Calculated properties

## CaV2O6 in C2/m, for T = 300 K
r2SCAN results
phonon frequency at 50% of cumulative κ_lat (grain size 100 nm): 102 1/cm
phonon frequency at 90% of cumulative κ_lat (grain size 100 nm): 515 1/cm

## CaMgP2Se6 in R3
r2SCAN results
powder d_eff: 10.3 pm/V
largest second-harmonic generation d coefficient for all-parallel polarisations: 14.7 pm/V
Miller's rule coefficient Δ: 0.097 pm/V

## ordered Cd0.5Zn0.5S in Cm
r2SCAN results
remark: signs depend on the cell's orientation
electro-optic coefficient r51: -1.11 pm/V
electro-optic coefficient r62: 1.09 pm/V
electro-optic coefficient r21: 1.05 pm/V
electro-optic coefficient r13: -1.02 pm/V

## ZnBe3Te4 in P-43m
r2SCAN results
heat capacity per unit mass at constant volume and 298 K: 0.288 J/(g K)